formula, space group, case, theory, remark, E_form [eV]
Rh2NiInC, P4/mmm, "neutral In vacancy defect, 30 atoms per supercell, pure elements as reference", HSE, doubtful: it includes the strain energy of another functional's geometry, 2.21
GeSi3C3Sn, Pm, "neutral Ge vacancy defect, 32 atoms per supercell, pure elements as reference", LDA, doubtful: it includes the strain energy of another functional's geometry, 1.40
AgCuS, Cmcm, "neutral Cu-on-Ag antisite defect, 24 atoms per supercell, pure elements as reference", GGA-PBEsol, -, 0.04
Ga7P3As4, R3m, "neutral As-on-Ga antisite (site 1 of 7), 42-atom cell, from the pure elements", GGA-PBEsol, -, 2.16
Sc5RuPd4, P4/mmm, "neutral Pd vacancy (site 2 of 2), 40-atom cell, from the pure elements", OFR2, doubtful: it includes the strain energy of another functional's geometry, 2.30
Cd5HgS3Se3, P3m1, "neutral S vacancy (site 3 of 3), 36-atom cell, from the pure elements", r²SCAN, -, 3.06
W3Si5C8, Pm, "neutral W vacancy defect (site 1 of 3), 64 atoms per supercell, pure elements as reference", GGA-PBEsol, -, 2.46
Y8SiBi3Te4, R-3m, "neutral Te vacancy defect (site 2 of 2), 32 atoms per supercell, pure elements as reference", WC, doubtful: it includes the strain energy of another functional's geometry, 4.17
ScPt3Ga3, R-3, "neutral Sc vacancy defect, 28 atoms per supercell, pure elements as reference", GGA-PBEsol, -, 3.30
ordered Mg0.5Zn1.5SiO4, Imm2, "neutral Si-on-Zn antisite defect (4-fold site), 28 atoms per supercell, pure elements as reference", MACE-MPA-0+D3(BJ) (machine-learned potential), -, 1.29
BaLaMn2S5, P4/mmm, "neutral La vacancy defect, 36 atoms per supercell, pure elements as reference", PET-OMat-S (machine-learned potential), not the ground state, 6.35
MgScIr4Ga2, P4/mmm, "neutral Ga-on-Mg antisite, 32-atom cell, from the pure elements", MS1, doubtful: it includes the strain energy of another functional's geometry, -0.39